HSEsol gives a sheet of Pb₃Ge₅S₃Se₅ (using the Sn₃Ge₅S₃Se₅ cell parameters) (remark: doubtful) an electron affinity of 4.3 eV.

DFT (PBEsol) predicts that HgInGaTe₄ [Ama2] has a volume of 33 Å³ per atom.

PET-OMat-S (machine-learned potential) predicts that InGaAsSb [Pmm2] has a formation energy of -0.2 eV per atom.

MACE-MPA-0+D3(BJ) (machine-learned potential) predicts that InGa₅PAs₅ [Cm] has an elastic Debye temperature of 293.5 K.

AM05 gives InBAsSb [Pmm2] (remark: without LO-TO splitting) a highest zone-center phonon of 639 cm⁻¹.

PBE+U gives SrSmCoO₄ [Cmcm] a formation energy of -2.7 eV per atom.

r²SCAN+rVV10 gives Cd₅ZnS₅Se [P2] a hole mass (harmonic mean over directions) of 0.354 m_e.

DFT (PBEsol) predicts that TiSi [Cmmm] has a density of states within about 0.2 eV of the Fermi level of 0.539 states/eV per atom.